{"compound": "P_Si near the interface of HfO2/SiO2 on Si0.75Ge0.25(001) strained to Si", "system": "7.3 Å into the Si0.75Ge0.25 from interface 1, the upper (001) face of Si0.75Ge0.25 against SiO2", "method": "HSE06", "remark": "one site in one model; shallow levels aren't counted", "stable charge state across the Si0.75Ge0.25 band gap [e]": 1}
{"compound": "interstitial O near the interface of SiO2 on Si0.75Ge0.25(001) strained to Si", "system": "0.1 Å into the Si0.75Ge0.25 from interface 1, bonded to 2 Si at charge 0, bonded to 2 Si at charge -2", "method": "HISS", "remark": "one site in one model; shallow levels aren't counted", "stable charge state across the Si0.75Ge0.25 band gap [e]": 0.00}